LDA gives the Ti-Pt-Al compound TiPt2Al in P4/mmm, no. 123 an average DOS within approximately ±0.2 eV of the Fermi level of 0.735 states/eV per atom and an average band velocity magnitude at EF of 3.499 10⁵ m/s.

LDA predicts that Sc2CrCo3 in R-3m has an average DOS within approximately ±0.2 eV of the Fermi level of 0.831 states/eV per atom.

WC gives Zr2Ti4GeAs2 in Amm2, no. 38 an average DOS within approximately ±0.2 eV of the Fermi level of 0.549 states/eV per atom.

r²SCAN gives Zr4AsP3 in Pm-3m, no. 221 (cell parameters taken from Am4AsP3) (remark: doubtful) an average DOS within approximately ±0.2 eV of the Fermi level of 0.631 states/eV per atom.

vdW-DF-cx gives Lu2IrCo in P4/mmm an average DOS within approximately ±0.2 eV of the Fermi level of 0.432 states/eV per atom, an average band velocity magnitude at EF of 4.532 10⁵ m/s, a spin polarization near EF of 25.74 % and a maximum spin magnetic moment on a single atom of 0.528 μ_B.

PBEsol gives LaNiAl in P-62m (+0.8% biaxial strain in the (0001) plane) an average DOS within approximately ±0.2 eV of the Fermi level of 0.729 states/eV per atom, an energy relative to the unstrained structure of 0.688 meV per atom and a direction-averaged in-plane stress σip (positive for tension) of 0.602 GPa.

PBEsol gives Au4MnGa in Cmmm an average DOS within approximately ±0.2 eV of the Fermi level of 0.281 states/eV per atom, a spin polarization near EF of 3.70 %, a Hill-averaged shear modulus GH of 24.74 GPa, a Young's modulus (Voigt–Reuss–Hill average) of 70.31 GPa, a maximum spin magnetic moment on a single atom of 3.828 μ_B and a Poisson's ratio (Voigt–Reuss–Hill average) of 0.421.

HSE06 predicts that Y4O3 (yttrium oxide) in I4/mmm, no. 139 has an average DOS within approximately ±0.2 eV of the Fermi level of 0.413 states/eV per atom.

r²SCAN predicts that the Ta-Co-Cu compound Ta3Co2Cu3 in P-62m, no. 189 has an average DOS within approximately ±0.2 eV of the Fermi level of 0.573 states/eV per atom.

revTPSS gives the Pd-Ag-Bi compound Pd3Ag2Bi in Cmmm, no. 65 (cell parameters taken from Pd3Ag2Sn) an average DOS within approximately ±0.2 eV of the Fermi level of 0.450 states/eV per atom.

WC gives BaRhIrSn2 in I-4m2 an average DOS within approximately ±0.2 eV of the Fermi level of 0.446 states/eV per atom.

r²SCAN predicts that TiTe3Se in Ama2, no. 40 (cell parameters taken from HfTe3Se) has an average DOS within approximately ±0.2 eV of the Fermi level of 0.216 states/eV per atom, a Hill-averaged shear modulus GH of 19.96 GPa, a Young's modulus (Voigt–Reuss–Hill average) of 46.04 GPa, a Poisson's ratio (Voigt–Reuss–Hill average) of 0.153, an isotropic aggregate VP of 2.966 km s⁻¹ and a polycrystalline transverse sound velocity of 1.898 km s⁻¹.

r²SCAN predicts that the Ta-Hg compound TaHg3 in P-6m2, no. 187 has an average DOS within approximately ±0.2 eV of the Fermi level of 0.532 states/eV per atom and an average band velocity magnitude at EF of 4.696 10⁵ m/s.

optB86b-vdW gives the Mg-Sc-Al compound MgSc4Al5 in P4/mmm, no. 123 (+3% (001) biaxial strain, out-of-plane dimension fixed) an average DOS within approximately ±0.2 eV of the Fermi level of 0.617 states/eV per atom.

HSE06+D3(BJ) predicts that Ta2Se (tantalum selenide) in P4/nmm, no. 129 (biaxial ε∥ = -1%, (001) plane) has an average DOS within approximately ±0.2 eV of the Fermi level of 0.366 states/eV per atom, an energy relative to the unstrained structure of 4.674 meV per atom and a direction-averaged in-plane stress σip (positive for tension) of -4.505 GPa.

PBEsol gives WV2C in Cmcm (on the lattice of NbV2C) an average DOS within approximately ±0.2 eV of the Fermi level of 0.515 states/eV per atom.

PBEsol predicts that CoNi2CuSn4 in P3m1 (+1.12% shear strain between [0001] and [11-20]) has an average DOS within approximately ±0.2 eV of the Fermi level of 0.585 states/eV per atom, an energy relative to the unstrained structure of 0.502 meV per atom and a σ_shear of 0.848 GPa.

MS0 gives Ag2Au2Sn in P3m1 (on the lattice of In2Au2Sn) (remark: doubtful) an average DOS within approximately ±0.2 eV of the Fermi level of 0.354 states/eV per atom.

LDA gives B2 rhodium aluminide (biaxial ε∥ = +0.75%, (001) plane) an average DOS within approximately ±0.2 eV of the Fermi level of 0.333 states/eV per atom and an average band velocity magnitude at EF of 5.021 10⁵ m/s.

LAK predicts that Pt6InGe (platinum indium germanide) in Fmmm, no. 69 has an average DOS within approximately ±0.2 eV of the Fermi level of 0.517 states/eV per atom.

AM05 gives Ba2RhPdSn4 in Amm2 (+3% biaxial strain in the (100) plane) (remark: doubtful: the k-mesh, or the interpolation on it, may be too coarse) an average DOS within approximately ±0.2 eV of the Fermi level of 0.483 states/eV per atom.

PBEsol predicts that the Fe-Pt compound Fe5Pt2 in C2/m, no. 12 has an average DOS within approximately ±0.2 eV of the Fermi level of 0.853 states/eV per atom, a spin polarization near EF of -32.65 % and a maximum spin magnetic moment on a single atom of 2.743 μ_B.

r²SCAN predicts that beta-Nb2C in P-31m (+2.25% shear strain between [11-20] and [1-100]) has an average DOS within approximately ±0.2 eV of the Fermi level of 0.402 states/eV per atom, an energy relative to the unstrained structure of 2.711 meV per atom and a σ_shear of 2.701 GPa.

r²SCAN gives the Co-Ni-In compound CoNi2In in P4/mmm, no. 123 an average DOS within approximately ±0.2 eV of the Fermi level of 0.799 states/eV per atom, an average band velocity magnitude at EF of 3.451 10⁵ m/s, a spin polarization near EF of -49.31 % and a maximum spin magnetic moment on a single atom of 2.084 μ_B.